Calculated properties

| formula | case | method | remark | r(Ti-Br) at the TS, bond formed [Å] | Ti-Br interatomic distance at the saddle point, shorter of two bonds the reaction breaks [Å] | Ti-Br distance at the transition state, a bond that the reaction breaks, longer of two [Å] | ω_imag at the TS, lower bound on its absolute value [cm⁻¹] |
|---|---|---|---|---|---|---|---|
| Ti(0001) with 3.4 Br/nm² on the terrace | etch step *TiBr2 + *Br → TiBr3(g) (the Ti is an adatom, and takes Br from the terrace), A = 1.19 nm² per surface cell | r2SCAN+rVV10 | r2SCAN+rVV10's magnetism here may be an artefact | 3.03 | 2.92 | 4.31 | 49 |